1. Ti2Pd5Pt5 [C2/m]: r²SCAN number of electrons in occupied 3d states per Ti atom 2.7, occupied Ti 3d band centre relative to E$_{F}$ -2.78 eV, number of electrons in occupied 4d states per Pd atom 9.3, occupied Pd 4d band centre relative to E$_{F}$ -3.01 eV, number of electrons in occupied 5d states per Pt atom 9.0, occupied Pt 5d band centre relative to E$_{F}$ -3.41 eV
2. CSbY$_{3}$ [Cmcm, no. 63]: r²SCAN number of electrons in occupied 4d states per Y atom 2.0, number of electrons in occupied 2p states per C atom 3.4, occupied C 2p band centre relative to E$_{F}$ -1.99 eV, number of electrons in occupied 5s states per Sb atom 1.5, occupied Sb 5s band centre relative to E$_{F}$ -9.65 eV, number of electrons in occupied 5p states per Sb atom 3.9